{"formula": "In1 Rh1 Sb2", "sg": "P2_1/c", "xc": "r2SCAN+rVV10", "volume [Å³/atom]": 23}
{"formula": "CaNi2", "sg": "P6/mmm", "xc": "r2SCAN meta-GGA", "density [g/cm³]": 4.92, "energy above competing phases [meV/atom]": 113, "cohesive energy [eV/atom]": 3.80, "states at Fermi level [per eV per atom]": 0.79}
{"formula": "Sc2 Te5 V1", "sg": "Pc", "xc": "r2SCAN+rVV10", "computed least direct gap [eV]": 0.55}
{"formula": "Sc2Rh5AlB2", "sg": "P4/mbm", "xc": "r2SCAN meta-GGA", "shear strain at the peak stress [%]": 25, "ideal shear strength of the (001) planes along a [GPa]": 17.6}
{"formula": "Hf1 S6 Se6 Th2 Zr3", "sg": "P-1", "xc": "r2SCAN+rVV10", "density [g/cm³]": 6.17, "energy above competing phases [meV/atom]": 114, "cohesive energy [eV/atom]": 5.74}
{"formula": "Bi1 Mo2 Nb4 W1", "sg": "Pmmm", "xc": "r2SCAN meta-GGA", "density [g/cm³]": 11.15, "energy above competing phases [meV/atom]": 200, "cohesive energy [eV/atom]": 5.80, "states at Fermi level [per eV per atom]": 0.76}
{"formula": "Ba2 F7 In1", "sg": "P2_1/c", "xc": "r2SCAN meta-GGA", "volume [Å³/atom]": 16}
{"formula": "AuIn2AsTe2", "sg": "I-42m", "xc": "r2SCAN meta-GGA", "volume [Å³/atom]": 33}